transition-state theory on optB88-vdW//r2SCAN+rVV10 gives the reaction O-[C6H15Si]* + Ru(EtCp)2 → O-Ru(EtCp)* + [C6H15Si]EtCp (Ru(EtCp)2 = bis(ethylcyclopentadienyl)ruthenium) at a full inhibitor layer of butyl(dimethylamino)dimethylsilane (bound by SiMe2(nBu)(NMe2) + H* → SiC6H15* + C2H7N; 2.1 per nm²), less one molecule per cell, on a-SiO2 with a surface OH coverage of 4.1 per nm² (lateral cell area 1.45 nm², under 10 Pa of gas) (remark: not checked against measurements; a higher saddle may lie on the way; from a constrained structure, not a true saddle; one patch of a glass that a learned potential made; the slab has a lower form; with estimated vibrations) a log10(k/s⁻¹) from the adsorbed state at 250 °C of -27.1. transition-state theory on optB88-vdW//r2SCAN+rVV10 gives the reaction nPrCOOH → C4H7O2* + H* (by O-H scission, opening one of the surface's Si-N bonds; nPrCOOH = butanoic acid) on amorphous Si3N4 surface with 4.3 NH2 nm⁻² and 4.3 NH nm⁻² (lateral cell area 1.16 nm², under 10 Pa of gas) (remark: r2SCAN+rVV10 missed its lab check on sticking probabilities; its edge-sharing tetrahedra may be unusually reactive; one patch of a glass that a learned potential made; the slab has a lower form; with estimated vibrations) a log10(k/s⁻¹) from the adsorbed state at 250 °C of 9.4. transition-state theory on rev-vdW-DF2//r2SCAN+rVV10 gives the reaction CoCp(CO)2 → CoCp(CO)2* (between the inhibitors; CoCp(CO)2 = dicarbonyl(cyclopentadienyl)cobalt) at a full inhibitor layer of (dimethylamino)trimethylsilane (bound by SiMe3(NMe2) → SiC5H14N* + ½ H2; 1.9 per nm²) on bare Ru(0001) (1.57 nm² cell, gas at 10 Pa) (remark: not checked against measurements; from a constrained structure, not a true saddle; the inhibitors move aside, over an unknown barrier; the top may be a constrained point on the way into the layer; with estimated vibrations) a log10(k/s⁻¹) from the adsorbed state at 250 °C of 2.5. transition-state theory on rev-vdW-DF2//r2SCAN+rVV10 gives the reaction Mo(CO)6 → Mo(CO)5* + CO at a full inhibitor layer of HCOOH (bound by HCOOH + OH* → CHO2* + H2O; 4.5 per nm²), less one molecule per cell, on a-Al2O3 with a surface OH coverage of 7.2 per nm² (lateral cell area 1.11 nm², under 10 Pa of gas) (remark: not checked against measurements; one patch of a glass that a learned potential made; the slab has a lower form; with estimated vibrations) a log10(k/s⁻¹) from the adsorbed state at 250 °C of -1.6. transition-state theory on optB88-vdW//r2SCAN+rVV10 predicts that the reaction O-[C3H9Si]* + HfI4 → O-HfI3* + [C3H9Si]I at a full inhibitor layer of (dimethylamino)trimethylsilane (bound by SiMe3(NMe2) + H* → SiC3H9* + C2H7N; 2.5 per nm²), less one molecule per cell, on amorphous HfO2 with 6.7 OH per nm² (1.19 nm² cell, gas at 10 Pa) (remark: not checked against measurements; one patch of a glass that a learned potential made; with estimated vibrations) has a log10(k/s⁻¹) from the adsorbed state at 250 °C of 0.4. transition-state theory on optB88-vdW//r2SCAN+rVV10 gives the reaction Hf(NEtMe)4 → Hf(NEtMe)3* + NEtMe* (Hf(NEtMe)4 = tetrakis(ethylmethylamido)hafnium) at a full inhibitor layer of pyridine (bound by pyridine → C5H4N* + ½ H2; 4.7 per nm²), less one molecule per cell, on W(110) (clean surface) (lateral cell area 1.48 nm², under 10 Pa of gas) (remark: not checked against measurements; from a constrained structure, not a true saddle; with estimated vibrations) a log10(k/s⁻¹) from the adsorbed state at 250 °C of -27.1.